Computed values

We ran r2SCAN+rVV10 on the reaction O-H* + Ru(PhEt)(Et-chd) → O-Ru(Et-chd)(PhEt·H)* (Ru(PhEt)(Et-chd) = (1-ethyl-1,4-cyclohexadiene)(ethylbenzene)ruthenium) on methylated amorphous SiO2 (a model of SiOCH), with 2.8 Si-CH3 and 1.4 OH per nm² (1.45 nm² cell) (remark: not checked against measurements; one patch of a glass that a learned potential made; the slab may have a lower form) and found that its energy of the adsorbed products relative to the separated reactants is -0.40 eV. When the etch step (*Si)2(*SiCl)SiCl + HCl(g) → (*Si)(*SiCl)SiCl2 + *SiH (HCl breaking the Si-Si back bond; biaxially strained by -2%) on Si(100)-(2×1):Cl with one Cl per dimer atom (1.14 nm² surface cell) is calculated with r2SCAN+rVV10, the Si-Cl distance at the transition state (a bond that the reaction forms) is 2.88 Å, the Si-H distance at the transition state (a bond that the reaction forms) is 1.69 Å, the scissile Cl–H bond length in the transition structure is 1.80 Å, the TS bond distance of the Si–Si bond cleaved in the reaction is 2.66 Å and the transition-state imaginary frequency ν‡ (lower limit) is 443 cm-1. We ran ωB97M-V/SMD//B3LYP-D4 with no outer waters on aqueous [PO3(OH)]²⁻ (tetrahedral, singlet) and found that its IAO-derived charge on the phosphorus atom is 2.17 e, its mean intrinsic atomic orbital (IAO) charge per oxo group is -1.22 e, its net IAO charge on coordinated hydroxide is -0.52 e and its IAO charge on the most positive H is 0.405 e. When a V_O filled by two H in amorphous In-Ga-Zn-O, In:Ga:Zn = 1:3:6 (mean across sites) is calculated with HISS (remark: a learned potential made the glass; not checked against measurements), the ΔE per H for filling the vacancy from H2(g), q = 0 (empty) → 0 (filled), E_F = E_CBM (negative = favorable) is -0.09 eV and the ΔE per H for filling the vacancy from H2(g), q = +2 (empty) → 0 (filled), E_F = E_CBM (negative = favorable) is -0.59 eV. We ran DD-PBE0 on HSE06 geometries on a Ni atom occupying a Hf lattice site (NiHf) in monoclinic HfO2 (charge +1, spin 1/2, about C1 symmetry, nucleus: Ni with 6 O at 1.84 to 2.06 Å, part of the defect, 1.95 Å from the atom with the most spin) (remark: transition-metal guests' couplings missed their lab check; a lower, rearranged state exists; the ground state is unsure; much of the isotropic part may be the PAW potential's error; the orbital term is left out, and may be large) and found that its ⁶¹Ni isotropic hyperfine coupling constant a_iso is 16.3 MHz. When an In atom (bonded to 6 O at 2.13 to 2.49 Å) in amorphous In-Ga-Zn-O (In:Ga:Zn = 3:1:2) (defect-free quenched configuration #3) is calculated with HSE06 on r2SCAN geometries (remark: such values missed their lab check, which had only other elements; a learned potential made the glass), the QCC C_Q for In-115 is 214 MHz. We ran r2SCAN+rVV10//rev-vdW-DF2 on dissociation of adsorbed SiClF3 into adsorbed SiF3 and an adsorbed Cl atom on Si-terminated PtSi(011) (axes b < a < c) (remark: the same calculation in rev-vdW-DF2 missed its lab check) and found that its reaction barrier measured from the adsorbed reactant is 0.55 eV and its transition-state energy relative to the gas-phase reactant is 0.22 eV. We ran r2SCAN on an O atom (bonded to 3 Zn; to 4 Zn without the defect; 2.72 Å from the defect) at an O vacancy holding two H (charge +2; as one H on metal and a hydroxyl; the missing O was bonded to 2 Ga and 1 Zn; nearest metals Ga at 1.4 Å, Zn at 1.9 Å, Ga at 2.3 Å, Zn at 3.6 Å and Zn at 3.6 Å) in amorphous Ga-Zn-O with Ga:Zn = 1:5 (remark: not checked against measurements; a learned potential made the glass; includes a lasting rearrangement of the glass; without the cell's charged background, about 0.2 eV higher per unit of positive charge; with the core hole its sign may differ) and found that its initial-state ΔBE(O 1s) vs. the O mean in the defect-free film is -0.60 eV and its change in the atom's initial-state O 1s binding energy on introducing the defect is -0.56 eV. We ran LDA on tetragonal P42/nmc Hf0.5Zr0.5O2 with Ce substituting 6.25% of the cations (Hf15Zr15Ce2O64 SQS supercell, one configuration, matched to the polar phase's (001) plane at -1% biaxial strain, own lowest-energy orientation) (remark: the same calculation in r2SCAN+rVV10 missed its lab check) and found that its total energy difference with respect to the Pca2_1 ferroelectric film is 23.0 meV per formula unit. When gaseous NbOBr (name: bromooxoniobium) is calculated with B2GP-PLYP-D3(BJ)//ωB97X-D3(BJ) (remark: not checked against measurements), the vertical ionization potential is 7.78 eV, the adiabatic ionisation potential (AIP) is 7.69 eV, the EA_vert is 1.43 eV, the EA (adiabatic) is 1.64 eV and the anion VDE is 1.78 eV. When [CoF3(H2O)3] in aqueous solution (octahedral, S = 0) is calculated with B3LYP-D4/C-PCM with 12 explicit outer waters, the d_avg(Co–F) is 1.869 Å, the average Co–OH₂ bond length is 1.922 Å, the number of hydrogen bonds accepted from the solute by outer-shell water molecules is 6 and the total number of HBs accepted from the outer solvating waters is 6. When the hydrogen–sulfur neutral-atom pair in isolation (lowest-energy state found, ratio of the interatomic potential to the unscreened nuclear repulsion) is calculated with scalar-relativistic r2SCAN (remark: not checked against measurements), the ratio of the interatomic potential to the unscreened nuclear Coulomb repulsion at 0.25 Å is 0.292, the ratio of the interatomic potential to the unscreened nuclear Coulomb repulsion at 0.3 Å is 0.249, the ratio of the interatomic potential to the unscreened nuclear Coulomb repulsion at 0.35 Å is 0.214, the ratio of the interatomic potential to the unscreened nuclear Coulomb repulsion at 0.4 Å is 0.184, the ratio of the interatomic potential to the unscreened nuclear Coulomb repulsion at 0.45 Å is 0.157 and the ratio of the interatomic potential to the unscreened nuclear Coulomb repulsion at 0.5 Å is 0.131.